Calculated properties

[mBEEF] monoclinic In2NP (Cm, no. 8), V(In)[0] (site 5 of 6), 36 atoms per supercell, pure elements as reference (remark: doubtful: it includes the strain energy of another functional's geometry): energy of formation = 4.64 eV
[r2SCAN] monoclinic Ac2MnNiO6 (C2/m, no. 12), Ni(Mn)[0], 40-atom supercell: average outward relaxation of the first-neighbor shell around the defect = 0.011 Å, largest atomic shift in the host crystal = 0.021 Å
[MACE-MPA-0 (machine-learned potential)] tetragonal La5Pd2Au (I4/mcm, no. 140), V(Pd)[0], 32 atoms per supercell, pure elements as reference: energy of formation = 2.16 eV
[r2SCAN] alpha-tantalum hemicarbide, Au(Ta), 1 out of 18: substitution energy E_sub = 3.49 eV
[PET-MAD-S 1.6 (machine-learned potential)] monoclinic FrRbK2BrCl3 (Pm, no. 6): speed of sound (shear waves, polycrystal) = 1.621 km s⁻¹, Debye temperature ΘD from the average sound velocity = 160.6 K
[PBEsol] tetragonal Ca5Pd4Ag(110) surface (P4/mmm, no. 123), thickness t = 7.4 Å: surface energy σ = 0.81 J m⁻²
[PBEsol] orthorhombic CoPd3Ni3(010) surface (Imm2, no. 44), thickness t = 8.9 Å: magnetization M = 0.73 μB per atom
[MACE-MPA-0 (machine-learned potential)] Ca4Zn2N2BiSb (Pm): volume per atom = 22.4 Å³/atom